Calculated properties

PBEsol-1/2 on O 2p predicts that α-Bi2O2(SeO3) (shells: O 2p) has an excess of the least direct gap over the band gap in PBEsol-1/2 on O 2p of 0.00 eV.